With PBEsol on HSE06 geometries, we obtain for the C_Si-B_Si associate in 4H-carborundum (4H polytype, charge 0, spin 1/2, on the quasi-cubic site of Si and the quasi-cubic site of Si, about C1 symmetry, nucleus: B with 3 C at 1.64 Å, part of the defect, 2.64 Å from the atom with the most spin) an a_iso(¹¹B) of 6.34 MHz, a b(¹¹B) (A∥ = a + 2b) of 1.39 MHz, an e²qQ/h for ¹¹B of 3.68 MHz and a site spin magnetisation (Voronoi-cell integration) of 0.024 electrons.
With RPBE on rescaled r2SCAN geometries, we obtain for interstitial O in MoP (space group P-6m2) (most stable site, O next to 3 Mo and 6 P, O taken from O2 gas) (remark: not checked against measurements) an energy of solution ΔE_sol (ZPE not included) of 0.78 eV and a heat of solution with the ZPE correction calculated in r2SCAN of 0.82 eV.